## Co1 Ti2 Zn1 [P4/mmm], (110) surface plane, 6.3 Å slab
PET-OMat-S (machine-learned potential) results
surface formation energy: 1.63 J m-2

## Au3CuIn [P21/c], (001) surface, 8.3 Å film
PET-OMat-S (machine-learned potential) results
surface formation energy: 0.70 J m-2

## CsCl-type SmTl, (110) surface plane, 8.2 Å slab
PET-OMat-S (machine-learned potential) results
surface formation energy: 0.72 J m-2

## Pb1 S2 Sn1 [P-3m1], (10-10) surface plane, 8.3 Å slab
r²SCAN results
remark: doubtful: the cells may differ in a second way, such as a distortion that only some of them made, so their differences needn't come from the stated change
surface formation energy: 0.32 J m-2

## Cu2 Ga2 Sc1 Y1 [P-3m1], (11-20) surface plane, 8.5 Å slab
r²SCAN results
surface formation energy: 1.69 J m-2

## As2 B2 Ga1 Sb1 [Imm2], (100) surface plane, 7.1 Å slab
GGA-PBEsol results
surface formation energy: 0.79 J m-2

## Ca3 Sr4 Zn2 [C2/m], (010) surface plane, 4.2 Å slab
HSEsol results
remark: doubtful: it includes the strain energy of another functional's geometry
surface formation energy: 0.47 J m-2

## dimolybdenum nitride [Pmmn], (100) surface plane, 7.2 Å slab
r²SCAN results
surface formation energy: 2.84 J m-2